bare Mo(110) versus amorphous SiO2 with 4.1 OH per nm², initial uptake of trimethylaluminium with no inhibitor, precursor at 10 Pa
functional: transition-state theory on r2SCAN+rVV10 (no better than guessing on published processes)
remark: this method missed its lab check on sticking probabilities; first steps on ideal surfaces, not a film's selectivity; one patch of a glass that a learned potential made; the slab has a lower form; this approach missed its lab check on selectivity; uptake on Mo(110) may be too high
log10 of the uptake rate on Mo(110) over that on SiO2 (150 °C): 0.0
log10 of the uptake rate on Mo(110) over that on SiO2 (250 °C): 0.0
log10 of the uptake rate on Mo(110) over that on SiO2 (350 °C): 0.0